[DFT-PBE] orthorhombic Cs2MnCrO4 [C222_1]: density = 4.68 g/cm³, energy above competing phases = 116 meV/atom, cohesive energy = 4.43 eV/atom
[DFT-r2SCAN] Si2BON3 [R-3c]: density = 2.48 g/cm³, energy above competing phases = 42 meV/atom, cohesive energy = 6.34 eV/atom
[PBE+U] orthorhombic CrVO3F [Amm2]: density = 4.32 g/cm³
[DFT-PBE] tetragonal Ba4Fe2S4I5 [I4/m]: density = 4.76 g/cm³, energy above competing phases = -14 meV/atom, cohesive energy = 3.92 eV/atom
[DFT-r2SCAN] tetragonal Li2PdF4 [I4/mmm]: density = 4.21 g/cm³, energy above competing phases = 83 meV/atom, cohesive energy = 3.87 eV/atom
[r2SCAN+U] tetragonal La2Ga2VO7Br [P4bm]: density = 5.49 g/cm³, energy above competing phases = 209 meV/atom
[r2SCAN+rVV10] orthorhombic Ba3CeSe7 [Imm2]: density = 5.39 g/cm³, energy above competing phases = -2 meV/atom, cohesive energy = 4.58 eV/atom
[DFT-PBE] orthorhombic Cs4EuBeTe4 [I222]: density = 4.27 g/cm³, energy above competing phases = 34 meV/atom, cohesive energy = 2.82 eV/atom
[DFT-r2SCAN] tetragonal MnGa2 [P4/mmm]: density = 6.72 g/cm³, cohesive energy = 3.13 eV/atom, states at Fermi level = 0.39 per eV per atom
[r2SCAN+rVV10] tetragonal YAsTe [P4/nmm]: density = 6.48 g/cm³, cohesive energy = 4.65 eV/atom, states at Fermi level = 0.316 per eV per atom
[r2SCAN+U+rVV10] monoclinic SrMn2O4 [P2_1/m]: density = 4.87 g/cm³
[DFT-r2SCAN] hexagonal LiFe6Ge6 [P6/mmm]: density = 7.31 g/cm³, energy above competing phases = -1 meV/atom, cohesive energy = 4.16 eV/atom, states at Fermi level = 0.38 per eV per atom; vs experiment: density = 7.21 g/cm³ (hexagonal, directly measured, not X-ray density)
[r2SCAN+U] monoclinic iron orthoniobate (FeNbO4) [P2/c]: density = 4.75 g/cm³, energy above competing phases = 24 meV/atom
[DFT-r2SCAN] rhombohedral Ti2Ni9Sn [R-3m]: density = 8.72 g/cm³, energy above competing phases = 38 meV/atom, cohesive energy = 4.86 eV/atom, states at Fermi level = 0.27 per eV per atom
[DFT-PBE] orthorhombic NiAlP [Pnma]: density = 4.87 g/cm³, energy above competing phases = 119 meV/atom, cohesive energy = 4.36 eV/atom, states at Fermi level = 0.08 per eV per atom
[DFT-r2SCAN] CaCoPH [P4/nmm]: density = 3.91 g/cm³, energy above competing phases = -20 meV/atom, cohesive energy = 3.96 eV/atom, states at Fermi level = 0.25 per eV per atom
[r2SCAN+rVV10] KSc(C2O4)2·2H2O [P6222]: density = 1.92 g/cm³, energy above competing phases = 62 meV/atom, cohesive energy = 5.31 eV/atom
[DFT-r2SCAN] orthorhombic Lu2CuNbO6 [Pnnm]: density = 7.76 g/cm³, cohesive energy = 6.63 eV/atom
[DFT-PBEsol] Lu2Co9Pt7 [P4/mmm]: density = 15.45 g/cm³, states at Fermi level = 0.99 per eV per atom
[r2SCAN+rVV10] triclinic LiAgB2O4 [P-1]: density = 4.14 g/cm³, cohesive energy = 5.70 eV/atom
[DFT-r2SCAN] orthorhombic LaAl [Cmcm], nonmagnetic calculation: density = 4.60 g/cm³, cohesive energy = 4.17 eV/atom, states at Fermi level = 0.797 per eV per atom
[DFT-r2SCAN] LiLuOF2 [P21/c]: density = 6.75 g/cm³, energy above competing phases = 30 meV/atom, cohesive energy = 5.83 eV/atom
[r2SCAN+rVV10] rhombohedral KSi2O4Br [R-3m]: density = 2.47 g/cm³, energy above competing phases = 77 meV/atom, cohesive energy = 5.64 eV/atom
[DFT-r2SCAN] rhombohedral W6Co6As [R-3m]: density = 15.39 g/cm³, energy above competing phases = 75 meV/atom, cohesive energy = 6.04 eV/atom, states at Fermi level = 0.46 per eV per atom
[DFT-PBEsol] Mo3Se4 [R-3]: density = 6.93 g/cm³, states at Fermi level = 0.76 per eV per atom; vs experiment: density = 6.81 g/cm³ (rhombohedral Chevrel phase)
[DFT-r2SCAN] rhombohedral TiVN2 [R-3m], nonmagnetic calculation: density = 5.83 g/cm³, cohesive energy = 6.29 eV/atom, states at Fermi level = 0.54 per eV per atom
[r2SCAN+D4] monoclinic LiY3Br4 [P2_1/m]: density = 4.61 g/cm³, energy above competing phases = 44 meV/atom
[r2SCAN+U] spinel LiCr2O4: density = 4.21 g/cm³, states at Fermi level = 0.591 per eV per atom
[DFT-r2SCAN] monoclinic KRhF4 [C2/c]: density = 4.26 g/cm³, cohesive energy = 3.90 eV/atom
[DFT-r2SCAN] YMn6AlSi5 [P4mm]: density = 5.47 g/cm³, energy above competing phases = 72 meV/atom, cohesive energy = 4.26 eV/atom, states at Fermi level = 0.47 per eV per atom
[DFT-PBE] hexagonal DyRhIn [P-62m]: density = 9.83 g/cm³, energy above competing phases = -29 meV/atom, states at Fermi level = 0.65 per eV per atom
[r2SCAN+rVV10] Cs2KNiO4 [P21/m]: density = 4.31 g/cm³, energy above competing phases = 79 meV/atom, cohesive energy = 3.57 eV/atom